Simulation summary

1. monoclinic Y3CoPd [C2/m]: r²SCAN maximum integrated spin magnetization within an atomic sphere 1.00 μB
2. orthorhombic CrRh3Ga2 [Cmmm]: r²SCAN maximum integrated spin magnetization within an atomic sphere 3.10 μB
3. monoclinic KPbCoBr5 [C2/c]: r2SCAN+U+rVV10 maximum integrated spin magnetization within an atomic sphere 2.61 μB
4. monoclinic FeNbTe5 [P21/m]: r2SCAN+rVV10 maximum integrated spin magnetization within an atomic sphere 3.16 μB
5. monoclinic Mo2Cr4Al3C3 [C2/c]: r²SCAN maximum integrated spin magnetization within an atomic sphere 1.34 μB, min E(other magnetic orders) − min E(altermagnetic orders) -17 meV per magnetic atom
6. triclinic Li7OsO6 [P1]: r²SCAN maximum integrated spin magnetization within an atomic sphere 1.39 μB
7. monoclinic CoTiF6 [C2/m]: r2SCAN+U maximum integrated spin magnetization within an atomic sphere 2.66 μB
8. 2H-VS2 [P63/mmc]: r2SCAN+rVV10 maximum integrated spin magnetization within an atomic sphere 0.92 μB
9. Th7Fe3 [P63mc]: r²SCAN maximum integrated spin magnetization within an atomic sphere 1.01 μB, average spin splitting in the highest 1 eV of occupied states 0.018 eV, mean spin-splitting energy over the first 1 eV of the unoccupied bands 0.017 eV, maximum spin polarisation of the current 0.0 %, min E(other magnetic orders) − min E(altermagnetic orders) 5.4 meV per magnetic atom
10. SrMn3(PO4)3 [Imma]: r2SCAN+U maximum integrated spin magnetization within an atomic sphere 4.23 μB, min E(other magnetic orders) − min E(altermagnetic orders) -6.9 meV per magnetic atom
11. La4TiSn8 [Pmm2]: r²SCAN maximum integrated spin magnetization within an atomic sphere 0.90 μB
12. orthorhombic TlRa2LaCu2O7 [Pmm2]: r2SCAN+U maximum integrated spin magnetization within an atomic sphere 0.57 μB, min E(other magnetic orders) − min E(altermagnetic orders) -162 meV per magnetic atom